formula & symmetry & case & functional & remark & result \\
\hline
model SiOCH: methylated a-SiO₂, 2.8 Si-CH₃ nm⁻², 1.4 OH nm⁻² & - & reaction CF3C2H4SH → C3H4F3S* + H* (by S-H scission, opening one of the surface's Si-O bonds), slab cell with a surface area of 1.45 nm² & r2SCAN+rVV10 & one patch of a glass that a learned potential made; the slab may have a lower form & Bader charge of the reacting O atom at the transition state -1.56 e; Bader charge of the reacting Si atom at the transition state 3.25 e; Bader charge of the reacting S atom at the transition state -0.49 e; Bader charge of the reacting H atom at the transition state 0.43 e \\
InGaZnO₄ (indium gallium zinc oxide) & P2/m & Nᵢ, cation-ordered structure, total magnetic moment 1 μB for q = +2 and 2 μB for q = +1, metastable configuration at q = +2 & r2SCAN meta-GGA & one charge is never the lowest (negative U); one charge would lose its carrier to a band & mass-weighted displacement ΔQ between the charge states (+2/+1) 5.22 amu^½ Å; largest displacement of an atom between the charge states (+2/+1) 0.41 Å \\
adsorbate-free Ru (0001) facet & - & C atom (bonded to 3 H and C; C-C 1.51 Å) of intact adsorbed Si(OEt)4, at a coverage of 0.99/nm² & RPBE ΔSCF on r2SCAN+rVV10 geometries & not checked against measurements; a charge-transfer final state, so the main line may lie higher & core-level C 1s binding-energy shift (relative to C bonded to 3 H and C in gaseous Si(OEt)4, after adding the adsorbate-free surface's work function) 1.05 eV \\
Si(100)-(2×1), with one NH2 and one H on each dimer, and every NH2 on the same side of the row & - & Cl atom (bonded to Si; accepting an H bond from N) of intact adsorbed SiHCl3, coverage 0.85 per nm² & r2SCAN ΔSCF on r2SCAN+rVV10 geometries & its lab check passed, but had no case like this & core-level Cl 2p3/2 binding energy (from the vacuum level of the adsorbate-free surface, calibrated to one measured line) 202.85 eV \\
hydroxylated monoclinic HfO2(-111), with 2.3 terminal OH and 2.3 bridging OH per nm² & - & intact adsorbed SiH2(NHtBu)2, coverage 0.76 per nm² & r2SCAN on r2SCAN+rVV10 geometries & - & shift of the vacuum level by the adsorbate (relative to the adsorbate-free surface) -0.44 eV \\
β-N₄Si₃ & - & Kᵢ, in the lowest-energy configuration along its migration path & r2SCAN meta-GGA & not checked against measurements & relaxation volume (charge +1, Fermi level at the valence band top) 5.7 Å³; relaxation volume (charge +1, Fermi level at the conduction band bottom) 8.0 Å³ \\